| crystal | symmetry | case | functional | remark | result |
|---|---|---|---|---|---|
| vitreous La₂O₃ | - | reaction La-O + H2 → La-H + H-O of one molecule with one La-O bond, at one representative 2.31 Å La–O bond, attacked La coordinated by 5 O, leaving O by 4 La at 98°, 103° and 124° to that bond | PBE0-D3(BJ) on r2SCAN+rVV10 geometries | not checked against measurements; a learned potential made the glass; other bonds change too; the search is unsure in glasses with a metal | initial-state energy (molecule next to the bond) referenced to the free gas and the bare glass 0.53 eV |
| 3C-SiC | - | Mg incorporated on the C sublattice, q = +1, S = 1/2, Mg displaced into an interstitial-vacancy-like configuration, defect density 1e20 cm⁻³, without electron-phonon scattering | r2SCAN + T-matrix and Boltzmann transport | this method missed its lab check on dopants that give free carriers; the defect's scattering is probably a little low; leaves out scattering by the defect's spin or reorientation; rough, as its electronic state depends on the k-points | mean phonon scattering rate at 2 THz due solely to defect-induced IFC changes 2.7 ns⁻¹; mean phonon scattering rate at 3 THz due solely to defect-induced IFC changes 210 ns⁻¹; mean phonon scattering rate at 4 THz due solely to defect-induced IFC changes 78 ns⁻¹; mean phonon scattering rate at 6 THz due solely to defect-induced IFC changes 250 ns⁻¹; mean phonon scattering rate at 8 THz due solely to defect-induced IFC changes 200 ns⁻¹; mean phonon scattering rate at 12 THz due solely to defect-induced IFC changes 190 ns⁻¹ |
| Ir | Fm3̄m | decohesion at a (111) layer of rhenium atoms substituting for iridium, Γ_Re = 3.91 nm⁻² (1 per 4 primitive 2D cells), cell charge q = 0, cleaved between atomic planes spaced by 2.22 Å | RPBE on rescaled r2SCAN geometries | not checked against measurements | rigid ΔW_sep per Re atom (doped minus pure crystal) 0.56 eV; maximum traction under rigid separation (estimated at the r2SCAN peak-traction opening) 39.5 GPa; peak traction change Δσ_max/σ_max,0 relative to the pure crystal (estimated at the r²SCAN peak opening) 5.9 % |
| amorphous indium gallium zinc oxide with an atomic ratio of In:Ga:Zn = 2:3:1 | - | Zn atom (bonded to 4 O; 3.89 Å from the defect) at interstitial H (charge -1; as a hydroxyl; nearest metals In at 2.6 Å, In at 2.7 Å, In at 2.7 Å, In at 2.8 Å and In at 2.9 Å) | HSE06 on r2SCAN geometries | such values missed their lab check; a learned potential made the glass; it may ionize in a larger cell; metals trap two of the electrons, and in HSE06 such forms are almost never as stable as charge +1; includes a lasting rearrangement of the glass | C_Q (e²qQ/h) of ⁶⁷Zn -20.2 MHz |
| fluorinated rutile SnO₂(110) surface with F coverage of 9.3 nm⁻² | - | ligand transfer F* + AlCl2(CH3) → Cl* + AlFCl(CH3), which hands Cl to a top Sn atom (originally bonded to 5 O and 1 F), 1.29 nm² slab cell | rev-vdW-DF2//r2SCAN+rVV10 | r2SCAN+rVV10 missed its lab check on barriers; a lower path may exist; sensitive to the slab's thickness; the product has a lower form | overall barrier including desorption (largest rise from any state to a later one) 2.67 eV |
| reaction Rh(MeCp)(chd)* → Rh(cyclo[C(CH2)CHCHCHCH])(chd)* + H* on Rh(211) precovered with 7.9 O per nm² | - | 1.78 nm² cell, chd: 1,3-cyclohexadiene | harmonic transition-state theory on RPBE//rev-vdW-DF2 | the layer rearranges into a higher form than its reference, and a lower one may exist; an adsorbate's ring lies on the surface, and has nearly left its metal; may be too fast, as any rise to the separated fragments isn't counted; the reactant is unbound in this method, so this means little | log10(kf/s⁻¹) at 200 °C 5.0; log10(kf/s⁻¹) at 300 °C 6.4; log10(kf/s⁻¹) at 400 °C 7.3 |
| first transition state in the aqueous cleavage of the Si-Si bond of SiF3-SiF3 (a cluster model of silicon) by HF | - | 3 further explicit waters, etchant at 1 mol/L, associative path; at this point: Si-F forms and H transfer | ωB97M-V/SMD//B3LYP-D4 | - | Wiberg index of the scissile Si–Si bond to the leaving group 0.84; IAO charge on the central Si atom 1.62 e; IAO charge on the leaving Si 1.61 e; Wiberg bond order (WBO) of the forming silicon–fluorine bond 0.15 |
| H in place of one Si atom 2.5 Å below the Si-terminated tetragonal MoSi2(112) surface | - | H sits at the side of the vacancy, whose formation is included | BEEF-vdW on rescaled rev-vdW-DF2 geometries | the same calculation in rev-vdW-DF2 missed its lab check on pure metals; metastable, as a structure with a displaced host atom lies lower | E_f(H_Si) with μ_H = ½ E(H₂, g) and μ_Si from bulk Si 1.95 eV; E_seg (vs. equivalent site 4.4 Å deep, negative when this site is preferred) -0.68 eV |
| adsorbate-free AlN(101̄0) | - | band of the symmetric N-C stretch of CH3 bonded to N (the higher in wavenumber of 2 such; 3 modes per cell) at the reacting site after the step Hf(NMe2)4 → Hf(NMe2)3* + NMe2*, 0.9 nm² per periodic cell | HSE06-D3(BJ) | not checked against measurements; this method's intensities are noisy here, and weak ones by twofold or more; the product may have lower forms | absolute IR intensity A per cell (E-field perpendicular to the surface) 42 km/mol |
| BeTe(111) surface | F4̄3m | relaxed 1×1 slab with Be and Te terminations, thickness 19.6 Å, interlayer spacing at the cut 2.45 Å, Be-terminated side, Te at a depth of 0.40 Å from the outermost atom | r2SCAN | may depend on the slab's thickness | outward displacement from the ideal bulk position 0.10 angstrom; in-plane shift Δr∥ from the bulk lattice site 0.00 angstrom; q_Bader -1.68 e; minimum Te-Be distance 2.346 angstrom; magnetic moment on the atom 0.03 μB |
| α-cristobalite SiO₂(101) surface with 4.9 single silanol groups per nm² | - | O atom (in C3H9O4Si; bonded to 2 O) of the adsorbed product of the step O-SiMe2(OMe)* + O3 → O-SiMe(OMe)(OOOMe)* (earlier: SiMe2(OMe)2 binds at O-H and loses OMe as MeOH), surface coverage 0.61 nm⁻² | r2SCAN on r2SCAN+rVV10 geometries | the product may have lower forms; less sure, as electrons probably drifted into a level that the hole pulls down | atoms-in-molecules (AIM) charge on O with the core vacancy present and its charge counted 0.02 e; increase in the adsorbate's Bader electron population with the core hole (an overestimate of the charge transfer) 0.08 |
| Si(111), with one OH on each top Si atom | - | band of the O-H stretch of OH bonded to Si (5 modes per cell) at the reacting site before the step O-H* + SiMe3(NMe2) → O-SiMe3* + HNMe2, 1.2 nm² cell | PBEsol | an idealized termination | mean bond length ⟨r⟩ of the stretching bonds 0.975 angstrom |
| TiB2 | P6/mmm | dissolved Rh, rich limits set by the pure elements or spontaneous vacancies, ignoring other compounds | PBEsol on r2SCAN geometries | the same calculation in r2SCAN missed its lab check; may not be converged with the cell's size; this route is in doubt | equilibrium activation energy Q for diffusion via Ti vacancies in the Ti-rich limit, measured from its lowest-energy site 10.78 eV; equilibrium activation energy for diffusion by the Ti vacancy mechanism, relative to its most stable site (B-rich limit) 7.15 eV |
| adsorbate-free Ru(0001) | - | band of the symmetric Ru-Al stretch of Al bonded to three Ru (one mode per cell) at the reacting site after the step AlMe2* → AlMe* + Me* (earlier: AlMe3 monomer dissociates at its bond to Me), 1.0 nm² per periodic cell | PBEsol | such values missed their lab check in r2SCAN+rVV10; one Me had left the Al atom beforehand, which the equation doesn't show; the product may have lower forms | vibrational frequency in the harmonic approximation 336 cm^-1 |
| corundum (Al₂O₃) | - | Si–Mg defect pair (Si_Al–Mg_Al), ground-state configuration in each charge state | HSE06 | the pair may not be bound; its two charges lie on unlike sites or axes; not checked against measurements | thermodynamic transition level ε(0/-2) relative to the valence band maximum at a hydrostatic volumetric strain of -1.5% 7.540 eV; thermodynamic transition level ε(0/-2) relative to the valence band maximum at a hydrostatic volumetric strain of +1.5% 7.226 eV; (0/-2) charge transition level above the VBM at -2% biaxial strain in the (001) plane 7.702 eV; (0/-2) charge transition level above the VBM at +2% biaxial strain in the (001) plane 6.825 eV; CTL (0/-2) from the valence band edge at -1% strain, [100] uniaxial loading, most favourable orientation 7.433 eV; CTL (0/-2) from the valence band edge at +1% strain, [100] uniaxial loading, most favourable orientation 7.277 eV |
| H₃O⁺-mediated hydrolytic rupture of the Ge–N bond of the oxidized germanium nitride surface model GeF₃-NHGe(OH)₃ in aqueous acid | - | associative attack at 1 molar etchant, with 3 more water molecules included explicitly | ωB97M-V/SMD//B3LYP-D4 | this method missed its lab check; probably too high, as the hydronium must stay beside the bond | in vacuo electronic energy contribution to the free energy of activation at 25 °C 77.8 kJ/mol; ΔΔG‡_solv (continuum model, 25 °C) -19.8 kJ/mol; zero-point vibrational energy (ZPVE) contribution to the Gibbs energy of activation at 25 °C -3.6 kJ/mol; thermal enthalpy contribution to ΔG‡ at 25 °C -1.2 kJ/mol; entropy term (-TΔS) of the free energy barrier at 25 °C 1.7 kJ/mol |
| Ru(Me-amd)2(CO) adsorbed on Al/Ru-terminated RuAl(110) | - | Me-amd: N,N'-dimethylacetamidinate | optB88-vdW//rev-vdW-DF2 | the same calculation in rev-vdW-DF2 missed its lab check | formation energy with Ru(s), CH₄(g), NH₃(g), H₂O(g) and H₂(g) as reference species 7.41 eV |
| rutile (TiO₂) | - | Ga–Al defect pair (Ga_Ti–Al_Ti), charge -1, spin 1/2, about C1 symmetry, nucleus: O with 2 Ti at 1.89 to 1.99 Å and 1 Al at 1.94 Å, 2.69 Å from the atom with the most spin, mean of 2 alike | DD-PBE0 on HSE06 geometries | this charge is never the stable one | ¹⁷O hyperfine coupling (Axx + Ayy + Azz)/3 -5.46 MHz; ¹⁷O dipolar hyperfine coupling T (A∥ = a_iso + 2T) -5.85 MHz; spin-up minus spin-down electron count in the atom's Voronoi cell 0.033 electrons |
| Al(CH₃)₃* dissociation to Al(CH₃)₂* and CH₃* on Al-precovered, Al-terminated Al₃Ta(110) (17.2 added atoms/nm²) | - | slab cell with a surface area of 1.4 nm² | rev-vdW-DF2 | this method puts whole depositions too far uphill; the surface itself rearranges | surface reaction energy ΔE, each adsorbate in its own cell -0.07 eV |
| HfSi₂ | Cmcm | off-center N on the Si site, Si 4c site with nearest-neighbor Si at 2.58 Å | r2SCAN | not checked against measurements; only metastable, as the same atoms are lower as a pair | relative formation energy of N (most stable site = 0) under extreme Hf-rich conditions, at which a native defect forms at no energy cost 1.29 eV; relative formation energy of N (most stable site = 0) under extreme Si-rich conditions, at which a native defect forms at no energy cost 2.71 eV; relative formation energy of N (most stable site = 0) at chemical potentials midway between the two limits 1.33 eV |
| m-HfO₂ | - | Fe interstitial, spin state with total moment 3 μB for defect charge +3 and 4 μB for defect charge +2 | HISS | - | total mass-weighted distortion ΔQ (+3/+2) 2.11 amu^½ Å; maximum ionic displacement between the +3 and +2 charge states 0.14 angstrom |
| wurtzite ZnO with Na on 25% of the cation sites and Al on 25% of the cation sites | - | stress-free, one quasi-random Zn24Na12Al12O48 cell | r2SCAN | not checked against measurements | thickness-extensional coupling factor squared, k_t² 11.7 % |
| Si₃Ge (P-4m2) doped with 3.8×10²⁰ cm⁻³ phosphorus (1.04% of the Si sites) | - | ordered alloy, periodic array of neutral dopants, site beside 4 Si, at the undoped r2SCAN lattice, site symmetry -42m | r2SCAN | not checked against measurements; another form is close in energy, and other methods may prefer it | spin-orbit-induced change in the band-filling energy EF − Ec of the undoped host at equivalent rigid-band electron doping -0.001 eV |
| gas-phase dissociative electron attachment e⁻ + GeCl2(NEtMe) → GeCl2⁻ + NEtMe | - | - | CCSD(T)//ωB97X-D3(BJ) | not checked against measurements | reaction threshold energy from thermochemistry at 0 K -0.15 eV |
| amorphous indium gallium zinc oxide with an atomic ratio of In:Ga:Zn = 2:1:2 | - | O atom (neighbours Ga at 1.96 Å (which has 3 O), Ga at 2.06 Å (5 O), In at 2.16 Å (5 O), Zn at 2.16 Å (5 O); 4.1 Å from the defect) at an O vacancy holding one H (charge 0; as H on metal; the missing O was bonded to 2 Ga and 1 Zn; nearest metals Ga at 1.7 Å, Zn at 1.9 Å, Ga at 2.3 Å, Zn at 3.0 Å and In at 3.4 Å) | r2SCAN | a learned potential made the glass; it may ionize in a larger cell; this form is never the stable one in HSE06 | spin-up minus spin-down s-electron count in the atomic PAW sphere 0.008 electrons; α minus β p-electron population in the atom's PAW sphere 0.043 electrons |
| zinc-blende SiGe | F-43m | Ga on Si's site next to P on Ge's site, an ordered alloy, charge 0, C3v symmetry, local vibrational mode: the 3rd highest of 4, mostly of atoms other than the defect's P, 2-fold degenerate, in a phonon gap | RPBE at r2SCAN's lattice | its lab check passed, but had no case like this | harmonic wavenumber for a supercell of 64 lattice sites with single-k-point sampling 269 cm^-1 |
| amorphous In-Ga-Zn oxide (In:Ga:Zn = 10:1:1) | - | O atom (bonded to 4 In; 3.35 Å from the defect) at an O vacancy holding one H (charge +1; as H on metal; the missing O was bonded to 3 In and 1 Ga; nearest metals Ga at 1.9 Å, In at 2.3 Å, In at 2.5 Å, In at 2.8 Å and In at 3.5 Å) | HSE06 on r2SCAN geometries | such values missed their lab check; a learned potential made the glass; the sign means little, as η is near 1 | ¹⁷O C_Q -2.75 MHz |
| one Cd atom on a perfect, vacancy-free 1T-HfS₂ ML sheet (freestanding) | - | where the adatom comes to rest | r2SCAN+rVV10 | this method missed its lab check | out-of-plane distance from the centre plane of the sheet 4.01 angstrom |
| initially clean rutile GeO₂(110) with 8.4 adsorbed HF molecules per nm² | - | removal of one surface atom as GeF4(g), 1.07 nm² slab cell | rev-vdW-DF2//r2SCAN+rVV10 | not checked against measurements; an upper bound; sensitive to the slab's thickness | energy required for removal at the least strongly held site found, any ligands being taken from the surface 2.59 eV |
| self-trapped holes (a peroxide at charge +2) in amorphous In-Zn oxide (In:Zn = 1:2) | - | charge +2, as a peroxide ion, with O bonded to Zn at 2.11 Å, In at 2.16 Å, In at 2.32 Å, and O bonded to In at 2.22 Å, In at 2.34 Å | r2SCAN | a learned potential made the glass; the holes would rather be in the valence band | O–O bond length 1.541 angstrom; highest harmonic vibrational frequency of the defect atoms (host fixed) 780 cm^-1; Bader charge averaged over those O atoms -0.72 e |
| clean Mo(100) surface after addition of 1.3 S/nm² | - | recoil ejection of S from the surface, T = 0 K, cell area A = 0.79 nm², E_recoil = 7.391 eV, outward and ⊥ surface, outermost S bound to 5 substrate Mo atoms, single trajectory | r2SCAN molecular dynamics | - | instantaneous restoring force experienced by S at time 8.2 fs 3.16 eV/Å; instantaneous restoring force experienced by S at time 17.5 fs 3.84 eV/Å; instantaneous restoring force experienced by S at time 26.94 fs 3.35 eV/Å; instantaneous restoring force experienced by S at time 41.97 fs 1.47 eV/Å; instantaneous restoring force experienced by S at time 62.26 fs 0.80 eV/Å; instantaneous restoring force experienced by S at time 87.19 fs 0.43 eV/Å |
| cubic GaSb | - | Na interstitial, at the global minimum of its migration energy profile | HSE06 | not checked against measurements | triply degenerate eigenvalue of the elastic dipole tensor (q = +1, EF = Ev, > 0 for dilatation of the crystal) 5.9 eV |